DFT results

[r²SCAN+rVV10] In7Se2S7 (P3m1, no. 156): volume = 24.5 Å³ per atom
[PBEsol, with the gap widened to HSE06's] tungsten sulfoselenide (P-6m2, no. 187), carriers: electrons: electronic part of the relative permittivity after widening the bandgap to that of HSE06 = 11.1, static relative permittivity ε_r with the bandgap opened to match HSE06 = 11.2
[Meep, on r²SCAN] CsCl-type cobalt aluminide: contrast for dense lines and spaces on the mask = 98.0 %, mask-induced best-focus difference between two pitches = 6.1 nm
[r2SCAN] YCo2Si2 (C2/m, no. 12): volume = 14.6 Å³ per atom